Compound & Symmetry & Case & Theory & Remark & Change in the rigid work of separation per Co atom (from the pure crystal's) [eV] & Peak traction (in rigid separation, estimated at r2SCAN's peak opening) [GPa] & Relative change in the peak traction (from the pure crystal's, estimated at r2SCAN's peak opening) [%] \\
\hline
Al & Fm-3m & cleavage through a sheet of Co on Al sites in the (111) plane, 3.63 Co per nm² or 1 per 4 primitive cells of the plane, neutral cell, cut between atomic planes 2.30 Å apart & RPBE on rescaled r2SCAN geometries & not checked against measurements; may be of another magnetic state & 0.58 & 13.5 & 24.7 \\